{"compound": "reaction Rh(CH₂CHCH₂)(CO)₂* + O* → Rh(CO)₂* + CH₂CHCH₂O* on Rh(111) precovered with 7.9 O per nm²", "system": "1.01 nm² cell", "method": "rev-vdW-DF2", "remark": "the barrier may be too high, as the path starts above the reactants' lowest state; the layer rearranges into a higher form than its reference, and a lower one may exist; the search may have missed a lower arrangement of the layer; the barrier may be too low, as DFT didn't follow the whole path; DFT didn't follow the whole path", "dTS(Rh-C), breaking bond [Å]": 2.33, "transition-state C–O distance for the bond being formed [Å]": 1.94, "imaginary frequency of the transition state (magnitude, rigid slab) [1/cm]": 403, "net atomic Bader charges summed over the adsorbate in the transition state [e]": 0.09, "ZPVE correction to the forward barrier height [eV]": -0.03}